Calculated properties

With r²SCAN+rVV10, we obtain for monoclinic Bi2Hg2TaO4F4 (space group P2_1/c) a magnetic moment of 0.00 μB/atom.